First-principles data

## glassy Ge5Sb22Te73
r²SCAN+rVV10 results
remark: a learned potential made the glass
density: 5.798 g/cm^3
modulus of elasticity: 21.2 GPa
mean coordination number ⟨r⟩: 2.61
avg. bond length: 2.861 Å
formation energy per atom (E_form): 0.0370 eV/atom

## glassy AlBZrOxNy (Al:B:Zr = 70:25:5, O:N = 77:23)
r²SCAN+rVV10 results
remark: a learned potential made the glass
density: 3.037 g/cm^3
modulus of elasticity: 147 GPa
average cation coordination: 4.15
avg. bond length: 1.780 Å
formation energy per atom (E_form): -2.60 eV/atom

## glassy Al0.81Zr0.19O1.595
r²SCAN results
remark: a learned potential made the glass
total dielectric constant (electronic + ionic): 12.5

## amorphous In35Ga33Zn32 oxide
r²SCAN results
remark: a learned potential made the glass
total dielectric constant (electronic + ionic): 13.9

## amorphous Ge11Se89
r²SCAN+rVV10 results
remark: a learned potential made the glass
density: 4.193 g/cm^3
modulus of elasticity: 11.1 GPa
mean coordination number ⟨r⟩: 2.22
avg. bond length: 2.368 Å
formation energy per atom (E_form): -0.0102 eV/atom

## amorphous Si39Al36P25 oxide
r²SCAN+rVV10 results
remark: a learned potential made the glass
density: 2.410 g/cm^3
modulus of elasticity: 65.1 GPa
average cation coordination: 4.04
avg. bond length: 1.647 Å
formation energy per atom (E_form): -2.88 eV/atom

## amorphous Ge38As29Se33
r²SCAN with HSE06's shift results
remark: a learned potential made the glass; this method failed a lab check: Tauc gap, between like materials
calculated optical gap E_opt from Tauc extrapolation: 0.803 eV

## glassy As41Ge24Se8Te27
r²SCAN+rVV10 results
remark: a learned potential made the glass
density: 5.019 g/cm^3
modulus of elasticity: 26.1 GPa
mean coordination number ⟨r⟩: 2.91
avg. bond length: 2.540 Å
formation energy per atom (E_form): 0.0560 eV/atom

## amorphous Si30Ge12Te58
r²SCAN+rVV10 results
remark: a learned potential made the glass
density: 4.502 g/cm^3
modulus of elasticity: 22.0 GPa
mean coordination number ⟨r⟩: 2.84
avg. bond length: 2.544 Å
formation energy per atom (E_form): 0.0371 eV/atom

## glassy Ta0.59Al0.28Ge0.13O2.155
r²SCAN results
remark: a learned potential made the glass
total dielectric constant (electronic + ionic): 12.3

## glassy As35Ge23In10Se32
r²SCAN with HSE06's shift results
remark: a learned potential made the glass; this method failed a lab check: Tauc gap, between like materials
calculated optical gap E_opt from Tauc extrapolation: 0.898 eV

## glassy As29Ge19Se30Si22
r²SCAN with HSE06's shift results
remark: a learned potential made the glass
n(1550 nm): 3.505

## glassy AlHfOxNy (Al:Hf = 93:7, O:N = 84:16)
r²SCAN results
remark: a learned potential made the glass
total dielectric constant (electronic + ionic): 9.91

## amorphous Si76Mg24 oxynitride with 32% N
r²SCAN results
remark: a learned potential made the glass
formation energy per atom (ΔE_f): -2.24 eV/atom

## glassy Al0.67Sc0.33O1.5
r²SCAN with HSE06's shift results
remark: a learned potential made the glass
calculated optical gap E_opt from Tauc extrapolation: 5.86 eV
n(633 nm): 1.820

## glassy Mg0.5Zr0.5O1.5
r²SCAN+rVV10 results
remark: a learned potential made the glass
density: 4.542 g/cm^3
modulus of elasticity: 139 GPa
average cation coordination: 5.65
avg. bond length: 2.088 Å
formation energy per atom (E_form): -3.35 eV/atom

## amorphous Zr83Hf12Si5 oxide
r²SCAN with HSE06's shift results
remark: a learned potential made the glass
calculated optical gap E_opt from Tauc extrapolation: 5.04 eV
n(633 nm): 2.181

## glassy HfYOxNy (Hf:Y = 61:39, O:N = 78:22)
r²SCAN with HSE06's shift results
remark: a learned potential made the glass
calculated optical gap E_opt from Tauc extrapolation: 3.91 eV
n(633 nm): 2.202

## glassy Sn0.62Ga0.28Al0.1O1.81
r²SCAN with HSE06's shift results
remark: a learned potential made the glass
calculated optical gap E_opt from Tauc extrapolation: 2.47 eV
n(633 nm): 2.011

## glassy Ge18Sb9Se13.1Te59.9
HSE06 results
remark: a learned potential made the glass
calculated E_g excluding tail states: 1.40 eV

## amorphous La48Si47Ti5 oxynitride with 10% N
r²SCAN results
remark: a learned potential made the glass
calculated band gap including tail states: 3.36 eV

## amorphous Hf38Te62 oxide
r²SCAN+rVV10 results
remark: a learned potential made the glass
density: 6.499 g/cm^3
modulus of elasticity: 59.4 GPa
average cation coordination: 4.90
avg. bond length: 2.026 Å
formation energy per atom (E_form): -2.09 eV/atom

## amorphous In57Ge25Sn18 oxide
r²SCAN+rVV10 results
remark: a learned potential made the glass
density: 6.233 g/cm^3
modulus of elasticity: 105 GPa
average cation coordination: 5.48
avg. bond length: 2.070 Å
formation energy per atom (E_form): -1.78 eV/atom

## amorphous Si24Se50Te26
r²SCAN with HSE06's shift results
remark: a learned potential made the glass
n(1550 nm): 2.545

## amorphous C51Si31N18 at 2.903 g/cm³
r²SCAN+rVV10 results
remark: a learned potential made the glass
modulus of elasticity: 304 GPa
mean coordination number ⟨r⟩: 3.57
avg. bond length: 1.730 Å
formation energy per atom (E_form): 0.0193 eV/atom
mean normal stress (positive in compression): 0.18 GPa

## amorphous Hf38Al37Y25 oxide
r²SCAN with HSE06's shift results
remark: a learned potential made the glass
calculated optical gap E_opt from Tauc extrapolation: 5.71 eV
n(633 nm): 1.937

## glassy As27Ge8Sb23Se7.6Te34.4
HSE06 results
remark: a learned potential made the glass
calculated E_g excluding tail states: 1.37 eV

## glassy Ta0.53Ti0.25Sr0.22O2.045
r²SCAN+rVV10 results
remark: a learned potential made the glass
density: 6.380 g/cm^3
modulus of elasticity: 84.9 GPa
average cation coordination: 6.08
avg. bond length: 2.135 Å
formation energy per atom (E_form): -3.20 eV/atom

## glassy Nb0.83Ti0.17O2.415
r²SCAN+rVV10 results
remark: a learned potential made the glass
average cation coordination: 5.63
avg. bond length: 1.950 Å
formation energy per atom (E_form): -2.91 eV/atom

## glassy In0.38Sn0.24Zn0.21Hf0.17O1.6
r²SCAN with HSE06's shift results
remark: a learned potential made the glass
n(633 nm): 2.075

## glassy Si0.67P0.23Al0.1O2.065
r²SCAN results
remark: a learned potential made the glass
total dielectric constant (electronic + ionic): 4.19

## amorphous Al80Mg14Ta6 oxide
r²SCAN results
remark: a learned potential made the glass
total dielectric constant (electronic + ionic): 9.81